PET-OMat-S (machine-learned potential) predicts that α-CeIr2Si2 has a formation energy from the elements of -1.04 eV per atom.

PBE predicts that the (11-20) surface of Ga4AlAs5 in R3m (8.1 Å film) has a γ_surf of 0.58 J/m².

AM05 predicts that Si3Ge3N8 in Pm has a calculated maximum bandgap in the neighbourhood of the Fermi energy of 3.167 eV and a calculated HOMO-LUMO energy gap ΔE_HL of 3.167 eV.

PW91 predicts that Pt2Mo-type VNi2 (001) in Immm (thickness t = 15.0 Å) has a calculated energy gap of 0.00 eV.

AM05 gives L10 NiPd in P4/mmm (remark: doubtful: it includes the strain energy of another functional's geometry) a mixing energy relative to Ni and Pd in the Fm-3m structure of 39.50 meV/atom.

PBE0 predicts that an isolated sheet of tolbachite (CuCl2) (3L) has a largest atomic spin magnetic moment of 0.656 μB.

r2SCAN gives Ag5PS4ICl in Pm (remark: doubtful: it includes the strain energy of another functional's geometry) a formation energy referenced to the Amm2 phases of Ag5PS4Cl2 and Ag5PS4I2 of -3.241 meV/atom.

PW91 gives VSnO4 (100) in Cmmm (thickness t = 13.0 Å) a total magnetic moment per atom of 0.17 Bohr magnetons per atom.

PBE+D3(BJ) gives an isolated sheet of MnBi2Te4 in R-3m (2L) a valence band maximum below the vacuum level of 4.56 eV.

PET-MAD-S 1.6+D3(BJ) (machine-learned potential) gives InSbSeTe2 in R3m a Voigt–Reuss–Hill shear modulus of 6.21 GPa, a Young's modulus (Voigt–Reuss–Hill average) of 17.47 GPa, a second-order elastic constant C11 of 59.70 GPa, a second-order elastic constant C12 of 38.25 GPa, a second-order elastic constant C13 of 17.06 GPa and a second-order elastic constant C33 of 35.41 GPa.

PBE gives Li2GeO3 (100) in Cmc2_1 (thickness t = 4.8 Å) (remark: doubtful: it includes the strain energy of another functional's geometry) a γ_surf of 0.54 J/m².

r²SCAN+D3(BJ) gives a neutral vacancy on the S sublattice (site 7 of 8) in NbW2MoS8 in P3m1 (36-atom host supercell, chemical potentials taken from the elemental phases) an E_f of 3.42 eV.

r2SCAN predicts that chalcopyrite AgGaSe2 (110) (thickness t = 4.2 Å) has an electron affinity χ of 3.66 eV.

PET-MAD-S 1.6 (machine-learned potential) predicts that MgAu2PbSn2 in R3m has a bulk modulus B_0 of 64 GPa.

PBE gives TiNbRu2 (110) in P4/mmm (thickness t = 6.5 Å) a work function of 4.50 eV.

PBE+D3 predicts that monoclinic KO3Cl (010) in P2_1/m (thickness t = 8.4 Å) has an electron affinity χ of 2.04 eV.

PBEsol gives Sb-site Te in InAlSb2 in P-4m2 (site fraction 1/16) a cell parameter a of 4.484 angstrom, a c lattice constant of 6.399 angstrom, a mean distance between the dopant and its 4 nearest neighbours of 2.848 angstrom and a change in average atomic volume of 1.208 %.

r2SCAN predicts that a neutral vacancy on the Sn sublattice in fluorite-type PtSn2 (24-atom simulation cell) (remark: doubtful) has an electronic DOS in a window of about ±0.4 eV centered on the Fermi energy of 0.328 states/eV per atom.

PBE0@PBE predicts that SnSiO4 (010) in Cmmm (thickness t = 6.4 Å) has a calculated E_g^dir of 4.355 eV.

PBEsol predicts that cubic CsO4Cl (001) in F-43m (thickness t = 8.1 Å) has a valence band maximum below the vacuum level of 7.01 eV.

SevenNet-l3i5 (machine-learned potential) gives a sheet of W2TaMoSe8 an enthalpy of mixing from the two-dimensional end members WMoSe4 and WTaSe4 of the same structure type of -3.293 meV/atom.

PW91 predicts that Ge substituting for P (next to 1 B) in AlBP2 in C2/m (6.25% Ge) has an electronic DOS in a window of about ±0.4 eV centered on the Fermi energy of 0.115 states/eV per atom.

PBEsol predicts that orthorhombic AgInS2 (010) (thickness t = 12.3 Å) has a γ_surf of 0.38 J/m².

HSE06 predicts that an isolated sheet of Sc2SeTeS has a calculated energy gap of 1.37 eV.